Computed values

InAsO4 (#63)
functional: an optimally tuned hybrid with spin-orbit coupling
calculated band gap: 4.67 eV

La4Ge2N (#139)
functional: r²SCAN
elastic shear modulus: 33 GPa
modulus of elasticity in tension: 86 GPa